Calculated properties

With transition-state theory on r2SCAN+rVV10, we obtain for the etch step (*O)3SiF + H2O(g) → (*O)2SiF(OH) + *OH (H2O breaking the Si-O back bond; biaxially strained by -2%) on α-cristobalite SiO2(101) with 4.9 single silanols per nm² (1.57 nm² cell) (remark: this method missed its lab check on barriers; a higher saddle may lie on the way) a log10 of the rate of crossing the barrier in s⁻¹ (from the gas at 1 Torr, per free site, 250 °C) of -8.3, a log10 of the rate of crossing the barrier in s⁻¹ (from the gas at 1 Torr, per free site, 600 °C) of -4.2, a log10 of the rate constant of crossing the barrier in s⁻¹ (from the adsorbed state, 25 °C) of -16.6, a log10 of the rate constant of crossing the barrier in s⁻¹ (from the adsorbed state, 250 °C) of -4.5 and a log10 of the rate constant of crossing the barrier in s⁻¹ (from the adsorbed state, 600 °C) of 2.0. Calculations on the reaction C3H8(g) → CH(CH3)2* + H* (dissociative adsorption; CH(CH3)2 goes to the Ga atom and H to the N atom) at two bonded surface atoms (bare Ga and bare N) on clean GaN(11-20) (1.14 nm² cell) with transition-state theory on r2SCAN+rVV10 (remark: this method missed its lab check on barriers; a lower path may exist) yield a log10 of the rate of crossing the barrier in s⁻¹ (from the gas at 1 Torr, per free site, 700 °C) of -3.5, a log10 of the rate of crossing the barrier in s⁻¹ (from the gas at 1 Torr, per free site, 900 °C) of -2.4, a log10 of the rate of crossing the barrier in s⁻¹ (from the gas at 1 Torr, per free site, 1100 °C) of -1.6, a log10 of the rate constant of crossing the barrier in s⁻¹ (from the adsorbed state, 700 °C) of 4.5, a log10 of the rate constant of crossing the barrier in s⁻¹ (from the adsorbed state, 900 °C) of 5.8 and a log10 of the rate constant of crossing the barrier in s⁻¹ (from the adsorbed state, 1100 °C) of 6.8. Calculations on the ligand transfer F* + SiCl4 → Cl* + SiFCl3, which hands Cl to a top Sc atom (originally bonded to 5 F) on ScF<sub>3</sub>(100) at its fivefold site (A = 1.62 nm² per surface cell) with transition-state theory on rev-vdW-DF2//r2SCAN+rVV10 (remark: r2SCAN+rVV10 missed its lab check on barriers) yield a log10 of the rate of crossing the barrier in s⁻¹ (from the gas at 1 Torr, per free site, 150 °C) of 1.6, a log10 of the rate of crossing the barrier in s⁻¹ (from the gas at 1 Torr, per free site, 250 °C) of 1.3, a log10 of the rate of crossing the barrier in s⁻¹ (from the gas at 1 Torr, per free site, 350 °C) of 1.2, a log10 of the rate constant of crossing the barrier in s⁻¹ (from the adsorbed state, 150 °C) of 7.5, a log10 of the rate constant of crossing the barrier in s⁻¹ (from the adsorbed state, 250 °C) of 8.3 and a log10 of the rate constant of crossing the barrier in s⁻¹ (from the adsorbed state, 350 °C) of 8.8. With transition-state theory on HSE06-D3(BJ)//r2SCAN+rVV10, we obtain for the etch step (*Ge)2(*GeH)Si(OH) + HF(g) → (*Ge)2SiF(OH) + *GeH2 (HF breaking the Si-Ge dimer bond) on (OH + H)/Si<sub>0.5</sub>Ge<sub>0.5</sub>(100) (one Si–OH and one Ge–H per dimer, alternate sides of the row) (Si center, neighbors before reaction O (1.66 Å), Ge (2.39 Å), Ge (2.39 Å) and Ge (2.46 Å), scission of the 2.46 Å bond, 1.22 nm² cell) (remark: r2SCAN+rVV10 missed its lab check on barriers; one random arrangement of the alloy) a log10 of the rate of crossing the barrier in s⁻¹ (from the gas at 1 Torr, per free site, 25 °C) of -15.6, a log10 of the rate of crossing the barrier in s⁻¹ (from the gas at 1 Torr, per free site, 250 °C) of -7.7, a log10 of the rate of crossing the barrier in s⁻¹ (from the gas at 1 Torr, per free site, 600 °C) of -3.4, a log10 of the rate constant of crossing the barrier in s⁻¹ (from the adsorbed state, 25 °C) of -14.2, a log10 of the rate constant of crossing the barrier in s⁻¹ (from the adsorbed state, 250 °C) of -2.4 and a log10 of the rate constant of crossing the barrier in s⁻¹ (from the adsorbed state, 600 °C) of 3.9. Calculations on the ligand transfer F* + SiBr4 → Br* + SiFBr3, which hands Br to a top Al atom (originally bonded to 4 F and 2 O) on amorphous AlOF (1.39 nm² cell) with transition-state theory on RPBE//r2SCAN+rVV10 (remark: r2SCAN+rVV10 missed its lab check on barriers; a lower path may exist; one site of one small amorphous model; the barrier may be largely the molecule's release from another site; the starting site has a lower form) yield a log10 of the rate of crossing the barrier in s⁻¹ (from the gas at 1 Torr, per free site, 150 °C) of -26.5, a log10 of the rate of crossing the barrier in s⁻¹ (from the gas at 1 Torr, per free site, 250 °C) of -21.5 and a log10 of the rate of crossing the barrier in s⁻¹ (from the gas at 1 Torr, per free site, 350 °C) of -18.0. With transition-state theory on rev-vdW-DF2//r2SCAN+rVV10, we obtain for the etch step (*N)2Si(OH)2 + H3PO4(g) → (*N)Si(OH)2(OPO(OH)2)···*NH (H3PO4 adding across the Si-N back bond; once the site has reacted with 1 H2O; the site also has a dative bond to *NH2) on β-Si<sub>3</sub>N<sub>4</sub> (0001) slab with 6.0 surface NH<sub>2</sub> and 6.0 surface NH per square nanometer (A = 1.50 nm² per surface cell) (remark: r2SCAN+rVV10 missed its lab check on barriers; a higher saddle may lie on the way) a log10 of the rate of crossing the barrier in s⁻¹ (from the gas at 1 Torr, per free site, 600 °C) of 4.4, a log10 of the rate constant of crossing the barrier in s⁻¹ (from the adsorbed state, 25 °C) of 0.4, a log10 of the rate constant of crossing the barrier in s⁻¹ (from the adsorbed state, 250 °C) of 6.1 and a log10 of the rate constant of crossing the barrier in s⁻¹ (from the adsorbed state, 600 °C) of 9.2. Calculations on the reaction PH3(g) + Cl* → PH2* + HCl(g) (exchange with a surface group; the molecule's H atom bonds to the surface group's Cl atom, and the rest of the molecule stays on the surface) at a surface Ga atom on otherwise pristine mixed-dimer GaP(001)(2×4) (with H bound to one P next to the site, in a cell of 2.36 nm²) with transition-state theory on r2SCAN+rVV10 (remark: not checked against measurements; a lower path may exist; the barrier may be largely the molecule's release from another site; the products lie above the transition state) yield a log10 of the rate of crossing the barrier in s⁻¹ (from the gas at 1 Torr, per free site, 400 °C) of -1.5, a log10 of the rate of crossing the barrier in s⁻¹ (from the gas at 1 Torr, per free site, 550 °C) of -0.7, a log10 of the rate of crossing the barrier in s⁻¹ (from the gas at 1 Torr, per free site, 700 °C) of -0.1, a log10 of the rate constant of crossing the barrier in s⁻¹ (from the adsorbed state, 400 °C) of 3.3, a log10 of the rate constant of crossing the barrier in s⁻¹ (from the adsorbed state, 550 °C) of 5.0 and a log10 of the rate constant of crossing the barrier in s⁻¹ (from the adsorbed state, 700 °C) of 6.1. With transition-state theory on RPBE//r2SCAN+rVV10, we obtain for the reaction N-H* + Si2Cl6 → N-Si(SiCl3)Cl2* + HCl (first ligand exchange; SiCl3 = trichlorosilyl) on NH<sub>2</sub>- and H-passivated Si(100)-2×1 with one of each per dimer, lined up on opposite sides of the dimer row (lateral cell size 1.18 nm²) (remark: r2SCAN+rVV10 missed its lab check on barriers; this method's largest rise lies between other states) a log10 of the rate of crossing the barrier in s⁻¹ (from the gas at 1 Torr, per free site, 100 °C) of -15.4, a log10 of the rate of crossing the barrier in s⁻¹ (from the gas at 1 Torr, per free site, 200 °C) of -12.4, a log10 of the rate of crossing the barrier in s⁻¹ (from the gas at 1 Torr, per free site, 300 °C) of -10.4 and a log10 of the rate of crossing the barrier in s⁻¹ (from the gas at 1 Torr, per free site, 400 °C) of -9.0.